An O atom (bonded to 4 In at 2.10 to 2.26 Å) (the higher in coupling of 2 such) in non-crystalline In–Ga–Zn oxide with [In]:[Ga]:[Zn] = 10:1:1 (undefected host, quenched structure no. 3) was studied in HSE06 on r2SCAN geometries (remark: such values missed their lab check; a learned potential made the glass), where its ¹⁷O quadrupolar coupling constant C_Q equals 2.19 MHz. Within DFT-LDA, wurtzite-type ZnO containing Ti at 2.08% of cation sites and charge-balancing cation vacancies at 2.08% of cation sites (unstressed, disorder represented by a single Zn₄₆TiO₄₈ quasirandom cell) (remark: not checked against measurements) is found to have a static dielectric constant perpendicular to c at fixed strain of 9.50 and a c-axis static dielectric constant, strain-clamped of 10.46.